{"formula": "HfFe2Al", "sg": "Fm-3m, no. 225", "case": "uniaxially strained by +2% along [110]", "xc": "hybrid DFT (HSE06)", "density of electronic states g(E) within roughly 0.2 eV on either side of the Fermi level [states/eV per atom]": 0.097, "spin polarization ratio near the Fermi energy [%]": -97.66, "highest spin magnetic moment among all atomic sites [μB]": 0.732}
{"formula": "MnCo5Ga2", "sg": "I4/mmm, no. 139", "xc": "OFR2", "density of electronic states g(E) within roughly 0.2 eV on either side of the Fermi level [states/eV per atom]": 0.573, "spin polarization ratio near the Fermi energy [%]": -17.05, "highest spin magnetic moment among all atomic sites [μB]": 3.038}